tellurobismuthite (Bi2Te3), arsenic at an interstitial site (As(i)) by DD-RSH-CAM (remark: a lower state may be missing; a further charge may be stable; this method missed its lab check) -> highest thermodynamically stable charge state 3 e, lowest stable charge state -1 e
Mg-substituted wurtzite Al0.67Sc0.33N, 6.25% on cation sites, with 2.08% of N sites vacant to compensate, 0 GPa, Al29Sc16Mg3N47 quasirandom supercell, single configuration by HSE06 (remark: the same calculation in r2SCAN+rVV10 missed its lab check) -> ε∞,⊥ 4.77, εzz^∞ (z ∥ c) 5.02
α-cristobalite SiO2(101) surface with 4.9 single silanol groups/nm², reaction O-SiH(NMe2)2* + NH2 → O-Si(NMe2)2* + NH3 (hydrogen abstraction by a radical; following O-H* + SiH(NMe2)3 → O-SiH(NMe2)2* + HNMe2; the grafted Si is bonded to one O of the surface), periodic cell with a 1.63 nm² cross section by transition-state theory on HSE06-D3(BJ)//r2SCAN+rVV10 with a CCSD(T) cluster correction (remark: not checked against measurements; depends by tenths of an eV on whether the radical is hydrogen-bonded; depends on whether the radical takes a hydrogen bond) -> log10 of the rate constant (s⁻¹) for reaction from the adsorbed state at 300 °C 10.6, log10 of the rate constant (s⁻¹) for reaction from the adsorbed state at 400 °C 10.8
gas-phase reaction MoCl2(OiPr)3 → MoCl2(OiPr)2 + OiPr by ωB97M(2)//PBE0-D3(BJ) (remark: not checked against measurements) -> BDE at 298 K 291.4 kJ mol⁻¹
gas-phase dissociative electron attachment e⁻ + PH2(NHMe) → PH2 + NHMe⁻ by ωB97M-V//ωB97X-D3(BJ) (remark: not checked against measurements) -> thermodynamic energy threshold E_thr at 0 K 2.70 eV
amorphous InGaZnO4, Ga atom (with a share of the trapped electrons; neighbours O at 1.86, 1.87 and 1.99 Å; nearest metal Zn at 2.34 Å; 3.66 Å from the defect) at interstitial H (charge -1; as a hydroxyl; nearest metals Zn at 2.4 Å, Zn at 2.5 Å, Zn at 2.6 Å, In at 2.6 Å and Ga at 2.8 Å) by r²SCAN (remark: such values missed their lab check; a learned potential made the glass; it may ionize in a larger cell; metals trap two of the electrons, and in HSE06 such forms are almost never as stable as charge +1) -> gallium-71 quadrupolar coupling C_Q 26.2 MHz, asymmetry parameter η of the electric field gradient tensor 0.41
HfZrO4 (Pc), silicon at the hafnium position (Si(Hf)), polar o-phase, Hf/Zr on alternating (001) planes, q = 0, defect point group C1 by RPBE at r2SCAN's lattice (remark: the structure may be metastable in r2SCAN) -> ⟨d(Si–O)⟩ over 3 O neighbors of the defect Si 1.637 Å
substitutional Pd at a top-layer Al site of the Al/Ni-terminated NiAl(110) surface by rev-vdW-DF2 (remark: this method missed its lab check on pure metals) -> substitution energy of Pd for Al relative to bulk Pd and bulk Al 0.94 eV, energy of segregation from the corresponding site 4.2 Å deep to this site (negative if favorable) 0.15 eV
gas-phase dissociation ZnCl2(NHMe2) → ZnCl(NHMe2) + Cl by PBE0-D3(BJ)//ωB97X-D3(BJ) (remark: not checked against measurements) -> bond dissociation energy (BDE) at 0 K 4.62 eV
wurtzite GaN, hafnium at the gallium position (Hf(Ga)), q = +1, defect density 1×10²⁰ cm⁻³, without phonon-carrier scattering by PBEsol (partly with r2SCAN force constants) + T-matrix and Boltzmann transport (remark: the same calculation in r2SCAN missed its lab check on dopants that give free carriers; the defect's scattering is probably a little low; from a small supercell, whose images affect the defect strongly) -> average inverse relaxation time for phonon-defect scattering at 1 THz (force-constant change ΔK only) 0.077 ns⁻¹, average inverse relaxation time for phonon-defect scattering at 1.5 THz (force-constant change ΔK only) 0.40 ns⁻¹, average inverse relaxation time for phonon-defect scattering at 2 THz (force-constant change ΔK only) 1.3 ns⁻¹, average inverse relaxation time for phonon-defect scattering at 3 THz (force-constant change ΔK only) 7.9 ns⁻¹, average inverse relaxation time for phonon-defect scattering at 4 THz (force-constant change ΔK only) 29 ns⁻¹, average inverse relaxation time for phonon-defect scattering at 6 THz (force-constant change ΔK only) 12 ns⁻¹
the gas-phase protolysis Zn(CH3)2 + HCOOH → Zn(HCOO)(CH3) + CH4 by ωB97X-D3(BJ) -> entropy of the singlet transition state relative to the separated reactants at 298 K and 1 bar -157.2 J/(mol K), zero-point energy correction to the activation enthalpy from separated reactants (singlet pathway) -6.6 kJ mol⁻¹
Si at the Cu(111)/TaN(0001) coincidence interface with N-terminated WC-type TaN, solute on the most open Cu site, one per 0.66 nm², 4:3 cell match, 30° rotation, TaN strain -0.6% and -0.6% by r²SCAN (remark: not checked against measurements; an idealized interface, with no sites tried inside the TaN) -> solute binding energy relative to a substitutional site in bulk Cu, negative if bound 0.11 eV
CoPtO2 (R-3m), geometry optimized at the r²SCAN level by LAK + Boltzmann transport with a constant mean free path (remark: the same calculation in r2SCAN missed its lab check; the mean Hall coefficient's sign depends on the scattering that is assumed; may not be converged; so anisotropic that a polycrystal's value can lie far from the mean; numerically unsure, as it hardly conducts in one direction) -> weak-field ordinary Hall coefficient at 295 K with the magnetic field along the a axis -1.83 ×10⁻¹⁰ m³/C, low-field ordinary Hall coefficient RH at 295 K for B ∥ c -2.13 ×10⁻¹⁰ m³/C, ordinary Hall coefficient R0 in the weak-field limit at 295 K, averaged over directions (negative for electron-like carriers) -1.93 ×10⁻¹⁰ m³/C
gas-phase dissociative ionization e⁻ + Hthd → thd⁺ (rearranged) + H + 2 e⁻, parent molecule: 2,2,6,6-tetramethyl-3,5-heptanedione (enol), thd: the neutral radical of the 2,2,6,6-tetramethyl-3,5-heptanedionato ligand by r2SCAN-D4//ωB97X-D3(BJ) -> thermodynamic energy threshold E_thr at 0 K 10.14 eV
substitutional V on the W site next to a vacancy of S in a freestanding 2H-WS2 monolayer by HSE06 (remark: a hybrid suits the metal reservoir poorly; a lower bound, as the guest's own compounds aren't counted; not checked against measurements) -> E_form of the neutral defect, W-rich, V reference: bcc bulk 1.52 eV, E_form of the neutral defect, S-rich, V reference: bcc bulk 0.15 eV
the aqueous cleavage of the Si-O bond of Si(CH3)(OH)2-OSiH3 (a cluster model of a low-k organosilicate) by H3PO4, 3 further explicit waters, etchant at 1 mol/L, an alternative to the lowest path found, associative path by LC-ωPBE-D3(BJ)/SMD//B3LYP-D4 (remark: this method missed its lab check; a structure keeps a stray imaginary mode) -> Gibbs free energy of activation ΔG‡ at 25 °C for the greatest climb from the reactants or any previously reached minimum 88.8 kJ mol⁻¹